{"compound": "alpha-Al2O3", "space_group": "R-3c", "system": "interstitial Si", "method": "DD-RSH-CAM", "nearest-neighbor Si-O distance (charge state +4) [angstrom]": 1.75, "nearest-neighbor Si-O distance (charge state +3) [angstrom]": 1.61, "nearest-neighbor Si-O distance (charge state +2) [angstrom]": 1.65, "nearest-neighbor Si-O distance (charge state 0) [angstrom]": 1.83, "nearest-neighbor Si-O distance (charge state -2) [angstrom]": 1.69, "nearest-neighbor Si-Al distance (charge state -4) [angstrom]": 2.15}
{"compound": "Σ = 19 (532)[-111] symmetrical tilt boundary in CsCl-type IrAl", "method": "r2SCAN meta-GGA", "remark": "not checked against measurements; may depend on the cell's size", "work of separation, W_sep [J/m^2]": 3.47}
{"compound": "TaSi2-on-TaSi2(10-12) thermal ALD (Si-terminated starting surface, TaI5 pulse then SiH3Cl pulse)", "system": "doses: 10 Pa for 2 s then 100 Pa for 10 s, with 5 s purges", "method": "a mean-field microkinetic model on RPBE//rev-vdW-DF2 (worse than guessing on published processes)", "remark": "this model missed its lab check; growth from the precursor alone may be false; saturation is unsure, as dense layers rebuild the surface", "T_min of the ALD window (scan range 50–400 °C) [°C]": 350, "high-temperature end of the ALD window for a scan from 50 to 400 °C [°C]": 400}
{"compound": "Zr(NEtMe)4 adsorbed on bare Pt(111)", "system": "coverage 0.60 per nm², intact", "method": "r2SCAN+rVV10", "distortion energy of the surface on adsorption [eV]": 0.30, "adsorbate deformation energy [eV]": 3.11, "adsorbate-surface interaction energy relative to the deformed fragments [eV]": -7.75, "dispersion component of the adsorption energy from the nonlocal correlation functional [eV]": -1.59}
{"compound": "α-cristobalite SiO2(101) with 4.9 single silanols per nm²", "system": "band of the antisymmetric C-H stretch of CH3 bonded to O (4 modes per cell) at the reacting site after the step O-H* + Si(nPr)(OMe)3 → O-Si(nPr)(OMe)2* + MeOH, 1.6 nm² cell", "method": "DFT (PBEsol)", "remark": "the product may have lower forms", "avg. bond length (stretching bonds) [angstrom]": 1.102}
{"compound": "Ge(100)-(2×1):H with one H per dimer atom", "system": "inhibitor layer of (dimethylamino)trimethylsilane (bound by SiMe3(NMe2) + H* → SiC3H9* + C2H7N), 1.28 nm² cell", "method": "rev-vdW-DF2//r2SCAN+rVV10", "remark": "r2SCAN+rVV10 missed its lab check on layers' densities and losses; the full layer is unfavourable at 200 °C and 100 Pa; this layer may not form", "number of molecules per unit area at saturation (until sites run out or further molecules gain over 0.5 eV less than the first) [molecules per nm²]": 2.3}
{"compound": "gas-phase dissociation Zr(MeCp)Me(OMe) → ZrMe(OMe) + MeCp", "method": "B2GP-PLYP-D3(BJ)//ωB97X-D3(BJ)", "remark": "not checked against measurements; a ground state's spin is unsure", "bond dissociation energy at 0 K [eV]": 4.83}
{"compound": "gaseous (3-dimethylaminopropyl)dimethylindium (InMe2(dmp))", "system": "C atom (bonded to 2 H, N and C), isolated molecule", "method": "RPBE ΔSCF on r2SCAN+rVV10 geometries", "remark": "its lab check passed, but lacked some of these elements", "C 1s core-electron binding energy (CEBE) relative to vacuum after calibration to a single measured line [eV]": 291.32, "shift in C 1s core ionisation energy relative to carbon attached to 4 H in CH4 gas [eV]": 0.48}
{"compound": "gas-phase ligand-exchange reaction TiBr4 + BH3 → TiHBr3 + BH2Br", "method": "collision-limit rate theory on CCSD(T)//ωB97X-D3(BJ)", "remark": "not checked against measurements; no saddle was found, and the real rate may be far lower", "decadic logarithm of an upper limit on the reaction rate constant in cm³ per molecule per second at 100 °C in the high-pressure limit": -20.3, "decadic logarithm of an upper limit on the reaction rate constant in cm³ per molecule per second at 200 °C in the high-pressure limit": -17.5, "decadic logarithm of an upper limit on the reaction rate constant in cm³ per molecule per second at 300 °C in the high-pressure limit": -15.7, "decadic logarithm of an upper limit on the reaction rate constant in cm³ per molecule per second at 400 °C in the high-pressure limit": -14.4}
{"compound": "Sb_Ga in free-standing monolayer GaS", "method": "r2SCAN+rVV10", "remark": "not checked against measurements", "charge-neutral formation energy, solid Sb and solid Ga references [eV]": 2.96}
{"compound": "2H-stacked MoS2 (P63/mmc) in which niobium substitutes for 4.17% of the molybdenum atoms (impurity density 7.7×10²⁰ cm⁻³)", "system": "bulk layered crystal, periodic array of neutral dopants, at the undoped r2SCAN+rVV10 lattice, no spin-orbit coupling", "method": "r2SCAN on r2SCAN+rVV10 geometries", "remark": "the same calculation in HSE06 missed its lab check", "rigid-band m*_opt of the dopant-free host at matched hole concentration [mₑ]": 0.858, "unscreened plasma frequency ħω_p (rigid-band model of the undoped host, same hole density) [eV]": 1.11}
{"compound": "gas-phase silylation Ru(C2H5)Cp(CO)2 + SiHCl3 → Ru(SiCl3)Cp(CO)2 + C2H6", "method": "transition-state theory with Eckart tunneling on PBE0-D3(BJ)//ωB97X-D3(BJ)", "remark": "not checked against measurements; part of the path wasn't followed, so the barrier may be higher", "log10 k_HPL at 100 °C (k in cm³/molecule/s)": -35.3, "log10 k_HPL at 200 °C (k in cm³/molecule/s)": -31.1, "log10 k_HPL at 300 °C (k in cm³/molecule/s)": -28.3, "log10 k_HPL at 400 °C (k in cm³/molecule/s)": -26.3}
{"compound": "interstitial H at the coincidence interface of tetragonal MoSi2(110) with two sheets of graphene", "system": "most stable interstitial site, one solute atom per 0.71 nm², matched at 4:13 surface cells, rotated by 13.9°, graphene strained by 2.1% and 1.8%", "method": "r2SCAN+rVV10", "remark": "not checked against measurements; an idealized interface, with no sites tried inside the graphene", "segregation energy relative to an interstitial site in bulk MoSi2 (negative = favourable) [eV]": -1.28}
{"compound": "HfZrO4", "space_group": "Pc", "system": "Co on Hf's site, net spin 4 μB at charge +1 and 5 μB at charge 0, in a metastable form at charge +1", "method": "r2SCAN meta-GGA", "remark": "the same atoms are lower as another defect; may be a broken-symmetry spin state; a lower electronic state was found; the spin is unsure; such barriers missed their lab check, and real ones can be far lower", "classical electron capture barrier at charge +1 from the configuration coordinate diagram [eV]": 2.38}
{"compound": "Al-doped Cu Σ5 (310)[001] symmetric tilt grain boundary (fcc)", "system": "one solute atom per 0.81 nm²", "method": "DFT (PBEsol)", "remark": "the same calculation in r2SCAN missed its lab check", "solute segregation energy to the lowest-energy site from a substitutional site in bulk Cu (negative if bound) [eV]": -0.25}
{"compound": "amorphous indium gallium oxide with an atomic In:Ga ratio of 3:1", "system": "In atom (with a share of the trapped electrons; neighbours O at 2.05, 2.12 and 2.13 Å; nearest metal In at 2.84 Å; 2.87 Å from the defect) at interstitial H (charge -1; as a hydroxyl; nearest metals In at 2.6 Å, In at 2.7 Å, In at 2.8 Å, In at 2.9 Å and In at 3.1 Å)", "method": "HSE06 on r2SCAN geometries", "remark": "such values missed their lab check, which had only other elements; a learned potential made the glass; it may ionize in a larger cell; metals trap two of the electrons, and in HSE06 such forms are almost never as stable as charge +1; the sign means little, as η is near 1", "C_Q (e²qQ/h) of ¹¹⁵In [MHz]": 200, "asymmetry parameter η of the electric field gradient tensor": 0.95}
{"compound": "glassy Si2N2O", "system": "reaction Si-N + HF → Si-F + H-N of one molecule with one Si-N bond, at one 1.75 Å bond picked as typical, with the attacked Si bonded to 1 O and 3 N, and the leaving N to 3 Si at angles of 87° and 134° to the bond, with the molecule beside it, before it reacts", "method": "r2SCAN+rVV10", "remark": "a learned potential made the glass", "leaving-group distance d(Si–N_lg) at the attacked Si [angstrom]": 1.75, "distance between the attacked Si and the F of the molecule [angstrom]": 4.37, "separation of the migrating hydrogen from the molecule-derived fluorine [angstrom]": 0.96, "r(leaving N···transferred H) [angstrom]": 5.55}
{"compound": "CH2NH2(a) → CHNH2(a) + H(a) on the Mo(111) facet", "method": "harmonic transition-state theory on optB88-vdW//rev-vdW-DF2", "remark": "the same calculation in rev-vdW-DF2 missed its lab check on barriers", "log10 of the forward rate coefficient in s⁻¹ at 200 °C": 7.1, "log10 of the forward rate coefficient in s⁻¹ at 300 °C": 8.2, "log10 of the forward rate coefficient in s⁻¹ at 400 °C": 8.9, "300 °C reverse rate constant per site at unit coverages, log10(k/s⁻¹)": 7.0}
{"compound": "CH3CH2CH3(a) → CH3CH2CH2(a) + H(a) on the W(110) facet", "method": "optB88-vdW//rev-vdW-DF2", "remark": "the same calculation in rev-vdW-DF2 missed its lab check", "forward barrier Ea,fwd, referenced to the adsorbed reactant [eV]": 0.77, "apparent activation energy relative to the gas-phase reactant [eV]": 0.33}
{"compound": "low-density non-crystalline InGaZnO4 (mass density 5.24 g/cm³)", "system": "Ga atom (with a share of the trapped electrons; neighbours O at 1.85, 1.85 and 1.87 Å; nearest metal Zn at 2.55 Å; 1.63 Å from the defect) at an O vacancy (charge 0; the missing O was bonded to 1 Ga and 2 Zn; nearest metals Zn at 1.4 Å, Zn at 1.6 Å, Ga at 1.6 Å, Zn at 3.5 Å and Ga at 3.6 Å)", "method": "HSE06 ΔSCF on r2SCAN geometries", "remark": "not checked against measurements; a learned potential made the glass", "ΔBE(Ga 2p) relative to the Ga mean in the defect-free film [eV]": -0.64}
{"compound": "gaseous Sr(C5Me5)", "system": "name: (pentamethylcyclopentadienyl)strontium", "method": "binary-encounter-Bethe (BEB) theory on Hartree-Fock orbitals with an ωB97M-V threshold", "remark": "not checked against measurements", "peak electron-impact total ionization cross section (TICS) [Å²]": 29.4, "electron energy at the peak of the ionisation cross section [eV]": 64}
{"compound": "ε-TaN", "space_group": "P-62m", "method": "RPBE//rev-vdW-DF2", "remark": "not checked against measurements", "ΔGf(200 °C) from Ta(s) and N2(g, 1 bar), harmonic approximation [eV per atom]": -0.733, "ΔGf(300 °C) from Ta(s) and N2(g, 1 bar), harmonic approximation [eV per atom]": -0.682, "ΔGf(400 °C) from Ta(s) and N2(g, 1 bar), harmonic approximation [eV per atom]": -0.631}
{"compound": "non-crystalline Ga2O3", "system": "Ga atom (neighbours O at 1.84, 1.85, 1.85 and 1.91 Å; nearest metal Ga at 2.91 Å; 6.9 Å from the defect) at an O vacancy holding one H (charge 0; as H on metal; the missing O was bonded to 3 Ga; nearest metals Ga at 1.8 Å, Ga at 1.8 Å, Ga at 1.9 Å, Ga at 3.1 Å and Ga at 3.7 Å)", "method": "HSE06 on r2SCAN geometries", "remark": "not checked against measurements; a learned potential made the glass; this method's Ga and In couplings were 30 to 70% too small in two measured radicals; the isotropic part lacks core polarization; this form is never the stable one in HSE06", "isotropic ⁶⁹Ga hyperfine interaction A_iso [MHz]": 54.6, "⁶⁹Ga principal HFCC (smallest in magnitude) [MHz]": 51.7, "⁶⁹Ga hyperfine coupling Ayy (intermediate-magnitude principal value) [MHz]": 51.9, "principal ⁶⁹Ga HFCC (largest in magnitude) [MHz]": 60.2}
{"compound": "Ti5Si3", "space_group": "P63/mcm", "system": "Ti self-interstitial (Ti(i)), in an open site, not as a dumbbell, lowest such form found", "method": "r2SCAN + dilute-defect thermodynamics with r2SCAN vibrations", "remark": "not checked against measurements; uses lower magnetic states in which it wasn't relaxed", "lg cd at thermal equilibrium, 400 °C, stoichiometric material, cd per lattice site": -21.4, "log10 ceq (per lattice site) at 400 °C, Si-rich by 0.2 at.%": -27.0, "log10 ceq (per lattice site) at 400 °C, Ti-rich by 0.2 at.%": -18.0}